Computed values

Crystal  Case  Theory  Remark  Result
amorphous SiO2 surface with an OH density of 4.1 nm⁻²  tetrakis(dimethylamido)hafnium adsorbed on a full inhibitor layer of benzotriazole (bound by benzotriazole + OH* → C6H4N3* + H2O; 2.1 per nm²), 1.45 nm² surface unit cell  transition-state theory on HSE06-D3(BJ)//r2SCAN+rVV10  not checked against measurements; one patch of a glass that a learned potential made; the slab has a lower form; with estimated vibrations  Arrhenius activation energy of molecular desorption at 250 °C 0.83 eV; log10 k_des (k_des in s⁻¹) for desorption of the intact molecule at 150 °C 9.1; log10 k_des (k_des in s⁻¹) for desorption of the intact molecule at 250 °C 11.1; log10 k_des (k_des in s⁻¹) for desorption of the intact molecule at 350 °C 12.3
a-Si3N4 slab terminated by NH2 (4.3 nm⁻²) and NH (4.3 nm⁻²)  MoO2Br2 adsorbed on a full inhibitor layer of acetylacetone (enol) (bound by Hacac + NH2* → C5H7O2* + NH3; 3.4 per nm²), less one molecule per cell,, 1.16 nm² surface unit cell  transition-state theory on HSE06-D3(BJ)//r2SCAN+rVV10  not checked against measurements; one patch of a glass that a learned potential made; the slab has a lower form; with estimated vibrations  Arrhenius activation energy of molecular desorption at 400 °C 0.95 eV; log10 k_des (k_des in s⁻¹) for desorption of the intact molecule at 250 °C 8.1; log10 k_des (k_des in s⁻¹) for desorption of the intact molecule at 400 °C 10.2; log10 k_des (k_des in s⁻¹) for desorption of the intact molecule at 550 °C 11.4